First-principles data

corundum (aluminum(III) oxide), N_{O}–V_{Al} center, charge -3, spin 1/2, about C1 symmetry, nucleus: Al with 1 N at 1.83 Å and 5 O at 1.86 to 1.99 Å, 1.83 Å from the atom with the most spin | HSE06 (remark: the isotropic part lacks core polarization) | isotropic hyperfine parameter a for ²⁷Al: -33.9 MHz | axial part b of the aluminum-27 hyperfine interaction (A∥ = A_iso + 2b): 1.68 MHz
aluminium nitride, V_{N}, charge +2, spin 1/2, about C3v symmetry, nucleus: Al with 4 N at 1.87 to 1.92 Å, 2.97 Å from the atom with the most spin, mean of 6 alike | r2SCAN on HSE06 geometries (remark: rough, as it's sensitive to the k-mesh; the isotropic part lacks core polarization) | isotropic hyperfine parameter a for ²⁷Al: 7.84 MHz | axial part b of the aluminum-27 hyperfine interaction (A∥ = A_iso + 2b): 0.56 MHz